Calculated properties

Calculations on Ba3Bi2O7 (I4/mmm) with r2SCAN yield an average Bader volume per Ba atom of 25.1 Å3, an average Bader volume per Bi atom of 14.1 Å3 and an average Bader volume per O atom of 15.5 Å3.
Calculations on plutonium molybdenum boride (PuMoB4) (Pbam) with r2SCAN yield an average Bader volume per Pu atom of 17.0 Å3, an average Bader volume per Mo atom of 12.8 Å3 and an average Bader volume per B atom of 8.6 Å3.
With r2SCAN, we obtain for CrPd6Cu intermetallic (P4/mmm) an average Bader volume per Cr atom of 10.5 Å3, an average Bader volume per Pd atom of 15.6 Å3 and an average Bader volume per Cu atom of 11.3 Å3.
Calculations on C11H14N4O9 (P2_1) with r²SCAN+rVV10 yield an average Bader volume per C atom of 8.6 Å3, an average Bader volume per H atom of 5.0 Å3, an average Bader volume per O atom of 15.8 Å3 and an average Bader volume per N atom of 8.3 Å3.
With r2SCAN, we obtain for cerium silver protactinium oxide (CeAgPa2O8) (F222) an average Bader volume per Ag atom of 14.7 Å3, an average Bader volume per Ce atom of 15.0 Å3, an average Bader volume per Pa atom of 15.1 Å3 and an average Bader volume per O atom of 12.3 Å3.
Calculations on Nb2PdAl3 intermetallic (P6_3/mmc) with r2SCAN yield an average Bader volume per Nb atom of 17.4 Å3, an average Bader volume per Pd atom of 25.6 Å3 and an average Bader volume per Al atom of 11.1 Å3.
Calculations on Ca2NiPt4Sn3 intermetallic (P-4m2) with r2SCAN yield an average Bader volume per Ca atom of 13.8 Å3, an average Bader volume per Ni atom of 14.6 Å3, an average Bader volume per Pt atom of 25.1 Å3 and an average Bader volume per Sn atom of 20.5 Å3.
Calculations on scandium molybdenum boride (ScMoB4) (Immm) with r2SCAN yield an average Bader volume per Sc atom of 8.5 Å3, an average Bader volume per Mo atom of 12.7 Å3 and an average Bader volume per B atom of 8.4 Å3.
With r²SCAN+rVV10, we obtain for C16H12N6Pd (P2_1/c) an average Bader volume per Pd atom of 17.9 Å3, an average Bader volume per C atom of 10.6 Å3, an average Bader volume per N atom of 12.6 Å3 and an average Bader volume per H atom of 6.5 Å3.
Calculations on MnPtAuZn intermetallic (I-4m2) with r2SCAN yield an average Bader volume per Mn atom of 10.4 Å3, an average Bader volume per Pt atom of 20.2 Å3, an average Bader volume per Au atom of 19.4 Å3 and an average Bader volume per Zn atom of 11.1 Å3.
With r²SCAN+rVV10, we obtain for C10H14O3S2 (P2_1) an average Bader volume per C atom of 9.0 Å3, an average Bader volume per H atom of 5.8 Å3, an average Bader volume per O atom of 17.1 Å3 and an average Bader volume per S atom of 21.2 Å3.
With r2SCAN, we obtain for NbPdSn intermetallic (P6_3/mmc) an average Bader volume per Nb atom of 15.8 Å3, an average Bader volume per Pd atom of 18.8 Å3 and an average Bader volume per Sn atom of 19.1 Å3.